Simulation summary

According to r²SCAN, Zr₄NiPd [P4/mmm] has a volume per atom of 19.3 Å3/atom.

According to LDA, CdIn2GeAs4 [I-42m] has a K_0 of 62 GPa.

According to r²SCAN, Nb2W2CN3 [Pmm2] (on the lattice of V2W2CN3) has an electrical resistivity at 300 K of 33.8 μΩ cm.

According to HSE03, 4Hb-TaS₂ has a density of electronic states g(E) within roughly 0.4 eV on either side of the Fermi level of 0.459 states/eV per atom.

According to PBEsol, Pb₅Si₃ [Amm2] has a formation energy of 0.40 eV per atom.

At the PBEsol level, CaY₂SnO₆ [R3] shows a m_e* of 0.48 m0.

According to HSE06, B₃P₂Sb [Imm2] has a calculated bandgap energy of 1.19 eV.

At the r²SCAN level, NaLuO₂ [I4₁/amd] shows a density ρ of 7.484 g cm⁻³, an average nearest-neighbour interatomic distance of 2.244 angstrom, a unit-cell parameter a of 4.531 angstrom, a unit cell dimension c of 9.941 angstrom and a mean distance between the lutetium site and the 6 closest atoms of 2.264 angstrom.

At the r²SCAN level, K2NiF4-type Ca₂SiO₄ (applied [001]–[100] shear of +4.5%) shows a strain energy per atom of 7.423 meV/atom and a shear stress τ of 4.984 GPa.

At the PBEsol level, SrTiO₃ [R3̄] (+1.5% (101̄0) biaxial strain) shows a wavenumber of the lowest-lying optical phonon at the Brillouin zone centre (negative if imaginary) of 127.6 1/cm, a mean electronic dielectric constant ε_∞ of 4.654 and a direction-averaged n(0) of 2.157. Experiment gives unstrained SrTiO3 (Pm-3m) an electronic permittivity of 6.1 (refractive index squared) and a refractive index of 2.49 (average index, visible).

At the r²SCAN level, VNi₂Si₂ [I4/mmm] (remark: without LO-TO splitting) shows a maximum zone-center phonon frequency (no LO-TO splitting) of 588 1/cm.

At the PBEsol level, D1a WNi₄ (-2% axial strain in the [100] direction) (remark: without LO-TO splitting) shows a maximum zone-center phonon frequency (no LO-TO splitting) of 275 1/cm.